{"compound": "monoclinic zirconium oxide", "system": "Hᵢ, charge +1, atom: Zr with 7 O at 2.04 to 2.25 Å, 2.7 Å from the defect", "method": "r²SCAN ΔSCF", "remark": "such values missed their lab check, which had only other elements", "binding-energy shift of the Zr 3d photoemission peak from its position in the defect-free material [eV]": 0.36, "Zr 3d initial-state CLS vs. defect-free bulk [eV]": 0.35, "final-state contribution to the Zr 3d core-level shift relative to the perfect crystal [eV]": 0.01}